At the DFT-HSE06 level, Sr6Pb12(OH)4S15Br2 (C2/m, No. 12) shows a band gap Eg of an isolated single layer at the HSE06 level of 1.44 eV.

According to the single-layer tool (HSE06, on r²SCAN+D4's structure), Bi2O3 (P2/c, No. 13) (orbitals: Bi O) has a band gap Eg of an isolated single layer at the HSE06 level of 3.98 eV.

According to DFT-HSE06, Ba2Pb4(OH)2S5 (R-3m, No. 166) has a band gap Eg of an isolated single layer at the HSE06 level of 1.38 eV.